Calculated properties

Compound, Symmetry, Case, Method, Ionization energy [eV]
potassium fluorotitanate (K2TiF6), P-3m1, "(10-10) face, 19.8 Å film", PBE, 7.33
WSiC2, R3m, "(11-20) face, 6.2 Å film", PBEsol, 4.77